Computed values

CdGe2O5 (P-1), (100) face, 9.7 Å film; rVV10; electron affinity 5.29 eV
GaSBr (Pmn2_1), 2D form, 1 layer; r2SCAN+D3(BJ); electron affinity 4.04 eV
Na3NbSe4 (I-43m), (001) face, 11.0 Å film; r²SCAN; electron affinity 4.35 eV
BaInTaO5 (C2/c), (010) face, 9.7 Å film; GGA-PBEsol; electron affinity 4.30 eV
Ca2CuF8 (C2/m), (100) face, 4.4 Å film; GGA-PBEsol; electron affinity 6.09 eV
trihafnium tetranitride (R-3m), (10-11) face, 14.6 Å film; HSE06; electron affinity 3.92 eV
Mg2ZnN2 (I4/mmm), (110) face, 11.1 Å film; r²SCAN; electron affinity 3.23 eV
CoSb2O3Br2, Pb_Sb in a sheet, 25% Pb; HISS (remark: not the ground state; doubtful); electron affinity 4.80 eV